First-principles data

Y$_4$SeS$_2$ [R$\bar{3}$m] | PET-OMAD-S (machine-learned potential) | formation energy: -1.77 eV atom⁻¹
Zr$_2$AuC [P6$_3$/mmc], neutral Zr monovacancy (VZr), 32-atom cell | GGA-PBEsol | N(E) within ~0.4 eV of E$_F$: 0.672 states/eV per atom
Pb$_3$S$_2$Te [P$\bar{1}$], neutral Te monovacancy (VTe), 24-atom cell, from the pure elements | r²SCAN | defect formation enthalpy ΔH$_f$: 2.00 eV
Hf4FePt [P4/mcc], (101) surface, 8.3 Å film | r²SCAN | work function: 3.85 eV
K2SrZn2S4 [C2/m] | HSE06 | calculated E$_{gap}$: 3.19 eV
KPtO6I [P312], (11-20) surface, 10.4 Å film | HSE06 | calculated minimum direct band gap: 2.264 eV
SrHf2N3 [C2/m], P substituting for N (4-fold site), 1 in 15 | SG4 (remark: doubtful: it includes the strain energy of another functional's geometry) | energy of substitution: 2.78 eV
ordered K$_{0.5}$Na$_{0.5}$TlBr$_2$ [P2/m] | B3PW91 | calculated max. energy gap near E$_F$: 4.271 eV | calculated highest occupied to lowest unoccupied eigenvalue gap: 4.271 eV
Ca$_2$Au$_4$Ga$_3$Sn [C222] | BEEF-vdW | N(E) within ~0.4 eV of E$_F$: 0.412 states/eV per atom
Zr$_2$MoN$_3$(1 0 0) surface [C2/m], 11.4 Å film | BEEF-vdW | work function: 3.97 eV
Mg$_4$IrPtSi$_2$ [P$\bar{6}$m2], neutral Pt monovacancy (VPt), 32-atom cell, from the pure elements | r²SCAN (remark: doubtful) | defect formation enthalpy ΔH$_f$: 4.53 eV
Mg$_2$Ir$_5$AlB$_2$ [P4/mbm] | LDA | N(E) within ~0.4 eV of E$_F$: 0.307 states/eV per atom
ordered Cs$_{0.8}$K$_{0.2}$Au(1 1 0) surface [P4/mmm], 5.9 Å film | TASK | calculated E$_{gap}$: 2.82 eV
1T'-TaTe2 [C2/m], Sb substituting for Te (site 3 of 3), 1 in 18 | r2SCAN+D3(BJ) | N(E) within ~0.4 eV of E$_F$: 0.395 states/eV per atom
Y$_5$Zn$_2$Bi [I4/mcm], Zr substituting for Y (ZrY) (14-fold site), 1 in 20 | r²SCAN | N(E) within ~0.4 eV of E$_F$: 0.846 states/eV per atom
Sr2CaLaIr [P4/mmm], neutral Sr vacancy, 30-atom cell, from the pure elements | HSE06 (remark: doubtful: it includes the strain energy of another functional's geometry) | defect formation enthalpy ΔH$_f$: 1.29 eV
HfNi6Sn [P4/mmm], Cd substituting for Sn, 1 in 4 | rev-vdW-DF2 (remark: doubtful: the average over energy may be far from the value at the Fermi level itself, and can even change the other way) | N(E) within ~0.4 eV of E$_F$: 0.724 states/eV per atom
M-carbon (C) [C2/m], neutral C vacancy (site 4 of 4), 32-atom cell, from the pure elements | AIREBO (force field) | defect formation enthalpy ΔH$_f$: 5.90 eV
Au$_7$Ag$_2$ [P$\bar{3}$1m] | r²SCAN | average volume per atom: 17.5 Å^3/atom
K$_2$AgNiBr$_6$(10$\bar{1}$0) surface [R$\bar{3}$], 4.2 Å film | GGA-PBEsol | largest local magnetic moment (spin contribution): 1.471 μB
MgTiNi$_2$Bi$_2$ [I$\bar{4}$2d] | r²SCAN | electron effective mass: 0.73 m_0
NbCoSi [P4/nmm], In substituting for Si (InSi), 1 in 8 | SOGGA | N(E) within ~0.4 eV of E$_F$: 0.561 states/eV per atom
LiTbSe$_2$(11$\bar{2}$0) surface [R$\bar{3}$m], 8.1 Å film | SevenNet-0 (machine-learned potential) | surface energy σ: 0.70 J/m^2
Hf$_3$Zr$_2$TaN$_6$ [P3m1], neutral Ta on the Hf site (TaHf) (site 3 of 3), 48-atom cell | r2SCAN+rVV10 | N(E) within ~0.4 eV of E$_F$: 0.266 states/eV per atom
Rh$_4$PtGa$_5$(1 0 1) surface [P4/mmm], 8.6 Å film | GGA-PBEsol | surface energy σ: 2.05 J/m^2
NiFe, (110)-cut slab, about 9 Å thick ({100} on the underlying cubic axes), with Cu for the outermost Fe | vdW-DF-cx | magnetization M: 1.09 μB per atom
HfSSe [P$\bar{1}$], P substituting for S (PS), 1 in 12 | r2SCAN+D3(BJ) | cell parameter a: 6.375 Å | lattice parameter b: 7.022 Å | cell parameter along the c axis: 7.050 Å | average bond length at the dopant site (3 nearest neighbors): 2.523 Å | ΔV/V (per-atom volumes): -1.162 %
TiCo$_2$Al(1 0 0) surface [Imm2], 4.6 Å film | GGA-PBEsol | calculated E$_{gap}$: 0.00 eV
ScZrRuCo(1 1 0) surface [F$\bar{4}$3m], 8.9 Å film | r2SCAN+rVV10 | surface energy σ: 2.37 J/m^2
BaInTaO$_5$, (110)-cut slab, about 11 Å thick (on the ordered crystal's own axes), with Pb for the outermost Ba | HSE06 | electron affinity (EA): 3.05 eV
YGa2AlN4 [Pmm2] | LDA (VWN) | calculated max. energy gap near E$_F$: 1.619 eV | calculated highest occupied to lowest unoccupied eigenvalue gap: 1.619 eV
β-Si3N4 [P63/m] | HSE06 | calculated max. energy gap near E$_F$: 5.798 eV | calculated highest occupied to lowest unoccupied eigenvalue gap: 5.798 eV [expt.: Si3N4 (amorphous): band gap = 5.0 eV (stoichiometric)]